First-principles data

Ge2MnSe4 (space group R-3m), under 2 GPa pressure
functional: HSE06 hybrid DFT
near-Fermi-level density of states (DOS, window half-width ≈ 0.2 eV): 0.273 states/eV per atom
spin polarization ratio near the Fermi energy: 33.58 %
largest local spin magnetic moment μ_spin: 4.213 μB

GaBrI2 (space group P-1), under 8 GPa pressure
functional: r2SCANh
calculated band-gap energy: 1.9 eV